Task: estimate the RPBE//rev-vdW-DF2 result for the reaction HCl* → Cl* + H* on Al-terminated Al3Ta(110) precovered with 8.6 Cl per nm² (1.4 nm² cell) (remark: the surface itself rearranges; the layer has a lower arrangement that the search missed; may include a further rebuilding of the surface).
Answer: E$_{a}$ from the adsorbed reactant 1.21 eV

Task: estimate the ωB97M(2) with measured sublimation enthalpies result for the reaction Cu(P(CH3)3)Cp(g) + 25/4 O2(g) → Cu(s) + P(CH3)3(g) + 5 CO2(g) + 5/2 H2O(g) (remark: the same calculation in ωB97M-V missed its lab check).
Answer: heat of reaction at 298 K (ΔH) -27.31 eV

Task: estimate the rev-vdW-DF2//r2SCAN+rVV10 result for the reaction Hf* + 4 F* + H2(g) → Hf vacancy + HfHF3(g) + HF(g) at a top Hf atom (originally bonded to 6 F) on amorphous HfOF$_{2}$ (a-HfOF$_{2}$) (surface unit cell of 1.39 nm²) (remark: r2SCAN+rVV10 missed its lab check on which materials etch; one site of one small amorphous model).
Answer: overall reaction energy per removed atom 4.33 eV

Task: estimate the DFT-r2SCAN result for beryllium on the carbon site ($\mathrm{Be_{C}}$) in Si$_{2}$CN$_{4}$ in Aea2 (remark: this charge state isn't settled).
Answer: closest beryllium–nitrogen distance, charge state +4 1.75 Å, off-center distance of the Be dopant, charge state +4 3.53 Å, closest beryllium–nitrogen distance, charge state +3 1.69 Å, off-center distance of the Be dopant, charge state +3 3.05 Å, closest beryllium–nitrogen distance, charge state 0 1.46 Å and off-center distance of the Be dopant, charge state 0 0.41 Å

Q: What does r2SCAN-D4/SMD//B3LYP-D4 give for Ge(GeH$_{3}$)$_{2}$(OH)-GeH$_{3}$ as a germanium cluster model, Ge-Ge bond oxidized by H$_{2}$O$_{2}$(aq) with NH$_{3}$(aq) (3 extra explicit H2O, preassociated etchant at 1 mol/L, multistep oxidation) (remark: this method missed its lab check; in ωB97M-V/SMD it lies below a neighboring minimum, so is no barrier from that side)?
A: The ΔG‡(TS1) vs. separated reactants (Ge–O formation + H transfer, 25 °C) is 27.1 kJ/mol.

Q: What does rev-vdW-DF2//r2SCAN+rVV10 give for CH$_{3}$ on 1 ML H-capped Si(111) (one H atop each top Si) (coverage 0.87 per nm², reacted: CH4 (with H from the surface, unbound)) (remark: not checked against measurements; other products may be lower)?
A: The reaction energy for chemisorption from the gas, with reaction at the surface (negative = exothermic) is -1.41 eV.

Task: estimate the DD-RSH-CAM result for platinum in an interstitial position ($\mathrm{Pt_{i}}$) in normal spinel MgAl$_{2}$O$_{4}$ (remark: a lower state may be missing; spin-orbit coupling matters here, and is left out; less sure for a partly filled d or f shell; the host's gap may be too wide; the guest may have taken a host atom's site; this method missed its lab check).
Answer: trap level E$_{t}$ − E$_{v}$ (4+/2+) 3.53 eV and trap depth E$_{c}$ − E$_{t}$ (4+/2+) 5.71 eV

Q: What does TASK on r2SCAN geometries give for InSb (F-43m) with Be replacing 3.12% of the In atoms (4.5×10²⁰ cm⁻³) (periodic dopant array, charge state q = 0, cell fixed to the undoped r2SCAN+rVV10 lattice, no SOC) (remark: the same calculation in HSE06 missed its lab check)?
A: The calculated band-gap change ΔE$_{g}$ for jellium hole doping of the pure host to the same carrier concentration is 0.003 eV, the increase in the absorption threshold energy on adding the same number of holes to the undoped host in jellium is 0.410 eV, the optical effective mass m*$_{opt}$ of the dopant-free host with as many holes and a uniform neutralizing background is 0.364 mₑ and the unscreened plasma energy of the pristine host with as many holes and a uniform compensating background charge is 1.31 eV.

Q: What does B2GP-PLYP-D3(BJ)//ωB97X-D3(BJ) give for the gas-phase dissociative electron attachment e⁻ + TiCl3(hmds) → TiCl3⁻ + hmds (hmds: bis(trimethylsilyl)amido) (remark: not checked against measurements)?
A: The 0 K thermochemical threshold energy is 2.17 eV.

Task: estimate the B3LYP-D4/C-PCM result for the reaction of Si(OH)F$_{2}$-NHSiH$_{3}$ (Si3N4 cluster model) with two HF in water to break the Si–N bond (1 M pre-complexed etchant, +3 explicit H2O, associative route) (remark: this method missed its lab check; ωB97M-V's Si-N barriers are far below those from measured etch rates).
Answer: free energy rise between the two structures that determine the ωB97M-V barrier (25 °C) 42.5 kJ/mol

Q: What does HSE06 on r2SCAN geometries give for an O atom (neighbours Ga at 1.89 Å (which has 5 O), Ga at 1.90 Å (4 O), Zn at 2.02 Å (4 O), Zn at 2.09 Å (4 O); 3.89 Å from the defect) at an O vacancy (charge +2; the missing O was bonded to 2 Ga and 2 Zn; nearest metals Ga at 2.1 Å, Ga at 2.3 Å, Zn at 2.4 Å, Zn at 2.7 Å and Ga at 3.6 Å) in non-crystalline Ga-Zn oxide of metal composition Ga:Zn = 2:1 (remark: such values missed their lab check; a learned potential made the glass; the sign means little, as η is near 1)?
A: The C_Q (e²qQ/h) of ¹⁷O is 2.36 MHz and the quadrupolar asymmetry is 0.91.

Q: What does r2SCAN-D4/SMD//B3LYP-D4 give for the oxidation of the Si–Ge bond in the SiGe cluster model SiF$_{3}$-Ge(GeH$_{3}$)$_{3}$ by H$_{2}$O$_{2}$ in aqueous solution (reactants plus 3 explicit H2O, etchant conc. 1 M, multistep oxidative route) (remark: this method missed its lab check)?
A: The ΔG(separated reactants → reactant complex) at 25 °C is 28.4 kJ/mol, the ΔG‡(TS1) vs. separated reactants (Si–O formation + H transfer, 25 °C) is 22.7 kJ/mol, the Gibbs free energy of the intermediate (adduct) relative to the separated reactants at 25 °C is 19.9 kJ/mol, the G(TS2) − G(separated reactants) at 25 °C (TS2: Ge–O formation, Si–Ge and O–O cleavage, H transfer) is 12.2 kJ/mol and the Gibbs free energy of the product complex relative to the separated reactants at 25 °C is -433.3 kJ/mol.

Task: estimate the DFT-r2SCAN result for a Si vacancy near the interface of Si4O5N2 on Si(001) (2.1 Å into the Si from interface 1, at a site bonded to 4 Si) (remark: one site in one model; a nearby site is lower; a lower state of another sort isn't counted; a broken-symmetry spin state; the same calculation in HSE06 missed its lab check).
Answer: Fermi energy relative to the Si VBM at which charge states 0 and -1 are equally stable 0.59 eV

Q: What does DD-PBE0 on HSE06 geometries give for palladium on the gallium site ($\mathrm{Pd_{Ga}}$) in cubic GaAs (charge 0, spin 3/2, about Td symmetry, nucleus: Ga with 4 As at 2.45 Å, 6.92 Å from the atom with the most spin, mean of 12 alike) (remark: the ground state is unsure; the isotropic part lacks core polarization)?
A: The Fermi contact term for ⁶⁹Ga is 0.95 MHz and the ⁶⁹Ga anisotropic hyperfine parameter b (A∥ = a + 2b) is 0.20 MHz.

Task: estimate the ωB97M-V/SMD//B3LYP-D4 result for the aqueous cleavage of the Ge-O bond of Ge(OH)3-OGe(OH)3 (a cluster model of GeO2) by OH⁻ (2 further explicit waters, etchant at 1 mol/L, associative path) (remark: this method missed its lab check).
Answer: gas-phase electronic contribution to ΔG‡ at 25 °C 44.2 kJ/mol, solvation contribution to the Gibbs free energy of activation (implicit solvent, 25 °C) -6.4 kJ/mol, contribution of the zero-point energy change to the free energy of activation at 25 °C -4.1 kJ/mol, thermal enthalpy correction to ΔG‡ (excluding ZPE) at 25 °C -0.6 kJ/mol and entropic contribution (−TΔS‡) to the Gibbs free energy of activation at 25 °C 0.2 kJ/mol

Task: estimate the DD-PBE0 on r2SCAN+rVV10 geometries result for a perovskite cell of 8 PbTiO$_{3}$ units with 6 of its titanium atoms replaced by zirconium (one quasi-random supercell, relaxed to zero stress, SG Cc) (remark: not checked against measurements).
Answer: calculated E$_{g}$ 3.9 eV